* cubic barium metatitanate: PBEsol formation energy from the elements -3.22 eV/atom [experiment: BaTiO3 (P4mm): formation enthalpy = -394.8 kcal/mol, or -3.424 eV/atom]
* orthorhombic N$_{2}$OTi$_{2}$ (No. 36): LDA (remark: doubtful: it includes the strain energy of another functional's geometry) formation energy from the elements -2.06 eV/atom
* monoclinic NbSi$_{4}$Ti (No. 11): PBE (remark: doubtful: it includes the strain energy of another functional's geometry) formation energy from the elements -0.48 eV/atom
* hexagonal Ge$_{2}$Pd$_{6}$Si (No. 174): r²SCAN (remark: doubtful: it includes the strain energy of another functional's geometry) formation energy from the elements -0.57 eV/atom